Computed values

* wurtzite-stannite HgCu2GeS4 (Pmn2_1), copper-on-mercury antisite: DD-RSH-CAM E(0/-) - E_VBM 0.79 eV, E_CBM - E(0/-) 0.81 eV
* Pb2NbO8Se2Cl (P2_1), sulfur incorporated on the chlorine sublattice: hybrid DFT (HSE06) (remark: further charges may be stable) E(3+/2+) - E_VBM 1.46 eV, E_CBM - E(3+/2+) 2.14 eV, E(2+/-) - E_VBM 1.52 eV, E_CBM - E(2+/-) 2.08 eV
* AlBa3F9 (Pnma), interstitial hydrogen, growth conditions giving the lowest defect formation energy: r²SCAN with HSE06 band edges energy of formation for net charge +1 with the electron chemical potential at the VBM -3.32 eV, energy of formation for net charge 0 with the electron chemical potential at the VBM 3.26 eV, energy of formation for net charge -1 with the electron chemical potential at the VBM 8.35 eV
* monoclinic barium magnesium disilicate, lithium incorporated on the magnesium sublattice: r²SCAN with HSE06 band edges (remark: further charges may be stable) emission FWHM at 300 K for electron capture in charge state 0 0.80 eV
* CuY3GeS7 (P6_3), vacant germanium site, growth conditions giving the lowest defect formation energy: r²SCAN with HSE06 band edges (remark: further charges may be stable) defect formation energy E^f for a mid-gap Fermi level 2.27 eV
* MoHf2O6(010) surface (P-1), top layer Hf, then O, from the bulk band edges: r²SCAN+U ionization potential (IP) 6.38 eV
* alpha-alumina (R-3c), complex of a vacant oxygen site and lanthanum incorporated on the aluminum sublattice: hybrid DFT (HSE06) (remark: another spin is within 0.1 eV) net spin moment at charge -2 0 μ_B
* lithium thioantimonite(100) surface (Pna2_1), top layer S, then Li: DFT (r2SCAN) filled surface-state level above Ev 0.24 eV, tensile surface stress τ averaged over in-plane directions -0.1 N/m